With r²SCAN+U+rVV10, we obtain for NiO [P63/mmc] a net magnetization of 0.00 Bohr magnetons per atom.

Calculations on Ag3ScZrTe5 [#20] with r²SCAN+rVV10 yield a net magnetization of 0.00 Bohr magnetons per atom.

Calculations on Sn2GeSi [P-1] with r2SCAN yield a net magnetization of 0.00 Bohr magnetons per atom.

With r2SCAN, we obtain for chalcopyrite CdGeP2 [I-42d] a net magnetization of 0.00 Bohr magnetons per atom.

With r2SCAN, we obtain for NbCoB [#189] a net magnetization of 0.00 Bohr magnetons per atom.

Calculations on La3Si3Sb [#123] with r2SCAN yield a net magnetization of 0.00 Bohr magnetons per atom.

Calculations on BiPtS3 [#143] with r²SCAN+rVV10 yield a net magnetization of 0.00 Bohr magnetons per atom.

Calculations on Ba2SrFeN3 [#169] with r2SCAN yield a net magnetization of 0.00 Bohr magnetons per atom.

Calculations on CO2 [#205] with r2SCAN yield a net magnetization of 0.00 Bohr magnetons per atom.

With r²SCAN+rVV10, we obtain for Cu2Hg2O5 [#123] a net magnetization of 0.11 Bohr magnetons per atom.

With r2SCAN, we obtain for BaCr2Te4 [#166] (remark: the magnetic order is undecided) a net magnetization of 0.86 Bohr magnetons per atom.

With r2SCAN, we obtain for RuB [P63/mmc] a net magnetization of 0.00 Bohr magnetons per atom.